DFT results

1. ordered GaP₀.₈Sb₀.₂ (R3m, no. 160): DFT (PBEsol) B0 73 GPa
2. Mg3TiAg4 (P4/mmm): DFT (PBEsol) B0 83 GPa
3. ordered RbBr₀.₇₅I₀.₂₅ (Cmmm, no. 65): DFT (PBEsol) B0 13 GPa
4. molybdenum arsenide MoAs₂ (C2/m, no. 12), at 10 gigapascals: PET-OMAD-S (machine-learned potential) B0 192 GPa
5. lithium zinc hydride LiZnH₃ (R3̄c, no. 167): DFT (PBEsol) B0 28 GPa
6. ZrSnO4 (P21/c): r2SCAN meta-GGA B0 210 GPa
7. calcium tantalum oxide CaTa₂O₆ (P4/mmm, no. 123): SevenNet-l3i5 (machine-learned potential) B0 196 GPa
8. Hg5S2Se3 (I-4m2): PET-OMat-S (machine-learned potential) B0 43 GPa
9. HfZrSi2As2 (P4mm): DFT (PBEsol) B0 134 GPa
10. hafnium molybdenum boride HfMoB₄ (P6/mmm, no. 191): PET-OMAD-S (machine-learned potential) B0 258 GPa
11. gold calcium bismuth antimonide Au₄Ca₄Bi₃Sb (P4̄3m, no. 215): HSE06 hybrid DFT B0 57 GPa
12. Y2Ag2Te3Se (Cm): PET-MAD-S 1.6 (machine-learned potential) B0 46 GPa
13. AlGa₃O₄F₄ (P6̄m2, no. 187): SevenNet-0 (machine-learned potential) B0 146 GPa
14. ordered Ta₀.₅Nb₀.₅Co₃ (Fm3̄m, no. 225): PET-OMat-S (machine-learned potential) B0 211 GPa
15. InAl₂CNO (R3̄m, no. 166): DFT (PBEsol) B0 172 GPa
16. Ta₂TiSiC₄ (P3m1, no. 156): HSE06 hybrid DFT B0 206 GPa
17. hafnium tin sulfide HfSn₂S₆ (R3̄, no. 148): MACE-MPA-0+D3(BJ) (machine-learned potential) B0 45 GPa
18. HgZn₅S₄Te₂ (R3, no. 146): PET-OMAD-S (machine-learned potential) B0 61 GPa
19. Sc₂RuCo intermetallic (Fm3̄m, no. 225): r2SCAN meta-GGA B0 141 GPa
20. Hg₇S₅Se₂ (R3m, no. 160): Stillinger-Weber (force field) B0 63 GPa
21. Ag₂PbSTe₂ (Cmc2₁, no. 36): PET-OMat-S (machine-learned potential) B0 37 GPa
22. ScPd2Cu (I4/mmm): DFT (PBEsol) B0 154 GPa
23. ordered AlP₀.₆Sb₀.₄ (R3m, no. 160): PET-MAD-S 1.6 (machine-learned potential) B0 66 GPa
24. Mg₂Si₂P₃Bi (C2, no. 5): DFT (PBEsol) B0 60 GPa
25. thallium zinc fluoride TlZnF₃ (Pm3̄m, no. 221): PET-MAD-S 1.6 (machine-learned potential) B0 81 GPa
26. InAl3P3Bi (P3m1): PET-OMat-S (machine-learned potential) B0 60 GPa
27. lead cadmium tin sulfide Pb₂CdSn₂S₅ (R3̄m, no. 166): PET-MAD-S 1.6 (machine-learned potential) B0 59 GPa
28. Cu4SiGeSe6 (Cm): DFT (PBEsol) B0 72 GPa
29. BaMgAg₂In intermetallic (I4̄m2, no. 119): PET-MAD-S 1.6 (machine-learned potential) B0 47 GPa
30. yttrium gallium oxide Y₃GaO (Pm3̄m, no. 221): DFT (PBEsol) B0 93 GPa
31. strontium lead selenide SrPb₅Se₆ (C2/m, no. 12): DFT (PBEsol) B0 52 GPa
32. TiZn₂Sn intermetallic (P4/mmm, no. 123): HSE06 hybrid DFT B0 102 GPa